First-principles data

We ran B3LYP-D4/C-PCM with 12 explicit outer waters on [ReO3(OH)(H2O)] dissolved in water (trigonal bipyramidal, singlet) (remark: a species may have a lower form) and found that its ⟨r(Re–O_oxo)⟩ is 1.722 Å, its Re–O(H) bond length (avg.) is 1.851 Å, its mean Re–O(aqua) distance is 2.382 Å, its average number of H-bonds donated to outer-shell waters is 3 and its mean count of accepted hydrogen bonds from outer-sphere water is 3.